formula; case; theory; remark; length of the F–C bond [Å]; height z (z = 0 at the top heavy atom of the adsorbate-free surface) [Å]
CH₃-functionalized a-SiO₂ with 4.1 Si-CH₃ sites per nm²; "F atom (in C5H2F6O2; bonded to C; one of 6 alike) of reacted hexafluoroacetylacetone (enol) (turned into C6H5F6O2 (with CH3 from the slab, on Si)), θ = 0.69 nm⁻²"; r2SCAN+rVV10; "one small patch, and a learned potential made the glass; other products may be lower"; 1.34; 0.3
O-terminated TiN(111) (1 ML of O on the sites of the next N layer, with H on one third of the O atoms); "F atom (bonded to C; one of 6 alike) of intact adsorbed hexafluoroacetylacetone (enol), θ = 1.08 nm⁻²"; r2SCAN+rVV10; "an idealized termination; a bond of the surface opens"; 1.35; 3.2